DFT results

MoPt2-type Pt$_2$W, under biaxial strain of +1% in the (001) plane / EAM (force field) (remark: without LO-TO splitting) / highest-frequency Γ mode without LO–TO splitting: 137 1/cm
CdPb$_3$S$_3$Se [R3m, rhombohedral] / PET-MAD-S 1.6 (machine-learned potential) (remark: without LO-TO splitting) / highest-frequency Γ mode without LO–TO splitting: 243 1/cm